Simulation summary

Rb4HCl2Br in P2/m; PBEsol0; computed energy band gap: 5.10 eV